Simulation summary

Task: estimate the PBEsol ΔSCF on r2SCAN+rVV10 geometries result for a surface W atom (bonded to 10 W, and to O and S of the adsorbate; 0.1 Å above the adsorbate-free surface's top heavy atom) beside reacted SOCl2 (split into S (on W), O (on W) and 2 × Cl (on W)) on uncovered (110) face of tungsten (at a coverage of 0.88/nm²) (remark: its lab check passed, but had no case like this; other products may be lower).
Answer: W 4f7/2 BE (vs. EF, one-point calibration to experiment) 31.65 eV and W 4f7/2 binding energy shift relative to the substrate peak 0.26 eV